Calculated properties

PET-OMAD-S (machine-learned potential) predicts that tetragonal BaCdAgGe2 (I-4m2) has a bulk modulus of 57 GPa.
PBEsol gives Hg5Zn2Se7 (I-4m2) a bulk modulus of 55 GPa.
PBEsol predicts that Ti3NiCu8 (P-3m1) has a bulk modulus of 152 GPa.
MACE-MPA-0+D3(BJ) (machine-learned potential) gives monoclinic BaMg2Pb3S6 (C2/m) a bulk modulus of 54 GPa.
PBEsol predicts that EuGe2-type CaSi2 (P-3m1) has a bulk modulus of 63 GPa.
HSE06 predicts that MgY3O (Pmmm) has a bulk modulus of 61 GPa.
GAM predicts that Ra2YMoO6 (Fm-3m) has a bulk modulus of 127 GPa.
HSE06+D3(BJ) gives rhombohedral Sr2GaAl (R3m) a bulk modulus of 29 GPa.
r2SCAN gives Pb3Hg2Se3Te2 (Cm) a bulk modulus of 28 GPa.
PET-OMat-S+D3(BJ) (machine-learned potential) predicts that hexagonal MgBe3Se4 (P63mc) has a bulk modulus of 70 GPa.
HSE06 gives Mg3GaC (Pm-3m) a bulk modulus of 68 GPa.
PBEsol gives triclinic Be2Zn3CdTe6 (P1) a bulk modulus of 51 GPa.